Simulation summary

r2SCAN gives Y7Fe6Co16 (space group Fm-3m) a cell volume per atom of 15 Å³/atom.

PBE predicts that HfOSe (space group P213) has a mass density of 9.12 g/cc, a decomposition energy (negative if stable) of 66 meV per atom and a cohesive energy of the solid of 6.39 eV per atom.

r2SCAN predicts that NaV7O8 (space group Fmm2) has a mass density of 5.33 g/cc and a cohesive energy of the solid of 5.80 eV per atom.

PBE gives Ac2Pt2Pb (space group P4/mbm) a net magnetization of 0.0 μ_B/atom.

r²SCAN+U+rVV10 gives triclinic ScTi₄Cl₁₀ (space group P1) a net magnetization of 0.0 μ_B/atom.

r2SCAN gives tetragonal PaCuPO (space group P4/nmm) a cell volume per atom of 15 Å³/atom.

r2SCAN gives GdRu3C (space group Pm-3m) a heat of formation of -0.2 eV per atom.

a fit to the RPA's screening (on r²SCAN's bands) gives hexagonal Na₅Li(O₂)₃ (space group P-62m) an inverse screening radius of 1.34 Å⁻¹.